Crystal  Symmetry  Case  Functional  Remark  1/(e·abs(mean RH)) at 295 K [×10²² cm⁻³]  Hall mobility μH at 295 K per nanometer of mean free path [cm²/Vs]
CaCu5-type YCu₅  P6/mmm  at the r2SCAN equilibrium geometry  r2SCAN + Boltzmann transport with a constant mean free path  this method missed its lab check; so anisotropic that a polycrystal's value can lie far from the mean  4.20  1.55
tetragonal RhSn₂  I4/mcm  at the r2SCAN equilibrium geometry  HSE06 + Boltzmann transport with a constant mean free path  the same calculation in r2SCAN missed its lab check  3.11  1.34
orthorhombic Pd₃Bi  Pmma  r2SCAN-optimized geometry, lattice parameters a > b > c  LAK + Boltzmann transport with a constant mean free path  the same calculation in r2SCAN missed its lab check  3.98  0.838
PdGa5  I4/mcm  r2SCAN structure  LAK + Boltzmann transport with a constant mean free path  the same calculation in r2SCAN missed its lab check; so anisotropic that a polycrystal's value can lie far from the mean  2.58  1.18
MgZn2-type KAu₂  -  at the r2SCAN equilibrium geometry  LAK + Boltzmann transport with a constant mean free path  the same calculation in r2SCAN missed its lab check  2.82  1.09
SrAg2  Imma  r2SCAN structure, axes a < b < c  LAK + Boltzmann transport with a constant mean free path  the same calculation in r2SCAN missed its lab check  1.68  1.97
hexagonal Zr₅Pt₃  P6₃/mcm  at the r2SCAN equilibrium geometry  r2SCAN + Boltzmann transport with a constant mean free path  this method missed its lab check; may not be converged; so anisotropic that a polycrystal's value can lie far from the mean  1.83  1.81
tetragonal Na₃Hg₂  P4₂/mnm  at the r2SCAN equilibrium geometry  r2SCAN with spin–orbit coupling + Boltzmann transport with a constant mean free path  the same calculation in r2SCAN missed its lab check; so anisotropic that a polycrystal's value can lie far from the mean  1.60  1.24